DFT results

When Hg2MgTe3 in Imm2, #44 is calculated with PET-OMAD-S (machine-learned potential), the formation enthalpy is -0.35 eV/atom.
We ran WC on Ti3AlC in Pm-3m (+1.2% biaxial strain in the (001) plane) and found that its cell volume per atom is 14.6 A^3/atom.
When SrCaGe2TeS3 in Pm is calculated with PBEsol, the Debye temperature from elastic wave velocities is 250.5 K.
When SiC3O8 in C2, #5 is calculated with N12 (remark: doubtful: it includes the strain energy of another functional's geometry), the formation enthalpy is -1.40 eV/atom.
When Sn4Si3C in P3m1, #156 is calculated with r2SCAN, the calculated density is 4.861 g/cc, the average nearest-neighbor distance is 2.397 Å, the cell parameter a is 4.078 Å, the length of lattice vector c is 13.55 Å and the avg. 1NN shell distance (Sn site) is 2.543 Å.
We ran rVV10 on Zr2PtS4Se2 in P3m1 and found that its bulk modulus is 41 GPa.
We ran PBEsol+DMFT on W2TaNbC4 in Pmmm, #47 and found that its calculated band-gap energy is 0.00 eV.
When In8SnPb in C2/m is calculated with HSE12, the mean density of states in a window of roughly ±0.4 eV centred on EF is 0.399 states/eV per atom and the mixing enthalpy with respect to C2/m In4Sn and C2/m In4Pb is 0.803 meV per atom.
We ran PET-MAD-S 1.6 (machine-learned potential) on CdHg5S2Se4 in P1, #1 (-0.5% biaxial strain parallel to (001)) and found that its cell volume per atom is 28.2 A^3/atom.
We ran SCAN+rVV10 on orthorhombic perovskite lanthanum scandate (-0.8% biaxial strain parallel to (001)) and found that its E_strained − E_unstrained is 1.624 meV per atom and its mean in-plane stress (negative in compression) is -2.301 GPa.
We ran rVV10 on Sn2Sc2Te5 in P-3m1, #164 and found that its formation enthalpy is -0.74 eV/atom.
When Cd2PbHgSTe3 in Pm, #6 is calculated with PBEsol, the formation enthalpy is -0.28 eV/atom.